Computed values

HSE06 predicts that Zn_Zr in monoclinic zirconia (P21/c) (total magnetization (μB): 0 for q = 0, 1 for q = -1) (remark: one charge is never the lowest (negative U)) has a ΔQ in the one-dimensional configuration coordinate diagram (0/-1) of 4.03 amu^½ Å and a peak atomic displacement for the 0/-1 charge-state pair of 0.71 Å.

DD-r²SCAN predicts that Mo_Al in α-alumina (net spin moment: 0 μB for charge -3, 1 μB for charge -4, metastable defect configuration for charge -3) (remark: a lower electronic state was found; an unsure charge correction) has a ΔQ in the one-dimensional configuration coordinate diagram (-3/-4) of 1.20 amu^½ Å and a peak atomic displacement for the -3/-4 charge-state pair of 0.10 Å.

HSE06 predicts that the In_Hf–Nb_Hf center in monoclinic hafnium oxide (total magnetization (μB): 0 for q = 0, 1 for q = -1) has a ΔQ in the one-dimensional configuration coordinate diagram (0/-1) of 1.33 amu^½ Å and a peak atomic displacement for the 0/-1 charge-state pair of 0.10 Å.

HSE06 gives Ir_Ga in beta-gallium oxide (C2/m) (6-fold O-coordinated Ga site, mean distance 2.00 Å, total magnetic moment 2 μB for q = +2 and 1 μB for q = +1) a ΔQ in the one-dimensional configuration coordinate diagram (+2/+1) of 1.38 amu^½ Å and a peak atomic displacement for the +2/+1 charge-state pair of 0.08 Å.

r2SCAN predicts that the Zn_Ga–V_Ga center in IGZO (InGaZnO4) (P2/m) (cation-ordered structure, total magnetic moment 4 μB for q = +2 and 3 μB for q = +1) (remark: the same atoms are lower as another defect; one charge would lose its carrier to a band; depends on the cell's size) has a ΔQ in the one-dimensional configuration coordinate diagram (+2/+1) of 2.37 amu^½ Å and a peak atomic displacement for the +2/+1 charge-state pair of 0.38 Å.

HSE06 gives a vacancy of O in rutile TiO2 (P42/mnm) (net spin 0 μB at charge +2 and 1 μB at charge +1) (remark: depends on the cell's size) a ΔQ in the one-dimensional configuration coordinate diagram (+2/+1) of 1.84 amu^½ Å and a peak atomic displacement for the +2/+1 charge-state pair of 0.13 Å.

HISS gives V_O in quartz-type germanium dioxide (total magnetization (μB): 0 for q = +2, 1 for q = +1) (remark: one charge is never the lowest (negative U); an unsure charge correction) a ΔQ in the one-dimensional configuration coordinate diagram (+2/+1) of 12.52 amu^½ Å and a peak atomic displacement for the +2/+1 charge-state pair of 1.26 Å.

HSE06 predicts that the As_Si–H_i center in 4H-silicon carbide (hexagonal Si site, spin moment 0 μB in charge state +2 and 1 μB in charge state +1, metastable in charge state +1) (remark: one charge is never the lowest (negative U); the pair isn't bound at some charges) has a ΔQ in the one-dimensional configuration coordinate diagram (+2/+1) of 1.61 amu^½ Å and a peak atomic displacement for the +2/+1 charge-state pair of 1.05 Å.